First-principles data

At the PBE0@PBE level, CGe2O6 in C2 (lattice parameters set to Si2CO6 values) shows a calculated band gap of 6.35 eV. At the DFT (PBE) level, O2Sn in C2 shows a calculated band gap of 2.16 eV. In experiments on O2Sn (rutile, P42/mnm), the band gap is 3.7 eV. At the DFT (PBEsol) level, Hf2SSe2Te in P3m1 (biaxially strained by +2.4% in the (0001) plane, cell otherwise fixed) shows a calculated band gap of 0.00 eV. At the revPBE+D3(BJ) level, Sn2Ge2SSe7 in Cm (+1% uniaxial strain along [001]) (remark: doubtful: so small a gap may close between the k-points) shows a calculated band gap of 0.06 eV. According to DFT (PBEsol), WMoB4 in P-3m1 (+2.4% biaxial strain in the (0001) plane) has a calculated band gap of 0.00 eV. According to r2SCAN meta-GGA, O3SrTi in Pm-3m (lattice parameters set to SrZrO3 values) has a calculated band gap of 1.84 eV. Measurements on unstrained O3SrTi (cubic perovskite, Pm-3m) find a band gap of 3.18 eV. According to DFT (PBEsol), hexagonal close-packed La (+1.6% (0001) biaxial strain) has a calculated band gap of 0.00 eV. As measured, unstrained La (fcc, Fm-3m) has a band gap of 0 eV (a metal, no gap). At the AM05 level, Ru2Sn2Th in I4/mmm (lattice parameters set to ThRu2Ge2 values) shows a calculated band gap of 0.00 eV. According to DFT (PBEsol), Li2TaNbO6 in R3 (-0.8% biaxial strain in the (0001) plane) has a calculated band gap of 3.58 eV. According to DFT-LDA, AlCuSe2 in Amm2 has a calculated band gap of 0.00 eV. As measured, AlCuSe2 (I-42d) has a band gap of 2.7 eV. According to DFT (PBE), BiKTe2 in R-3m has a calculated band gap of 1.07 eV. At the r2SCAN+rVV10 level, GeMgO2 in P4/nmm shows a calculated band gap of 1.05 eV.